Computed values

| Compound | Symmetry | Case | Method | Result |
|---|---|---|---|---|
| Mg2ZnN2 | P3m1 | - | evGW0 from r²SCAN | least direct gap by evGW0 2.19 eV |
| F1 S1 Y1 | P-6m2, #187 | temperature: 300, grain: 20 | DFT-r2SCAN | lattice thermal conductivity along c at 300 K by the Boltzmann equation in r2SCAN 7.64 W/(m K) |